Computed values

* OH-terminated α-cristobalite SiO₂(101) with 4.9 single Si-OH groups per nm², band of the symmetric C-H stretch of CH3 bonded to O (2 modes per cell) at the reacting site after the step O-Hf(OMe)3* + H2S → O-Hf(OMe)2(SH)* + MeOH (earlier: Hf(OMe)4 monomer binds at O-H and loses OMe as MeOH), 1.6 nm² cell: DFT-PBEsol (remark: not checked against measurements; the product may have lower forms) infrared intensity (per cell, field normal to the surface) 41 km/mol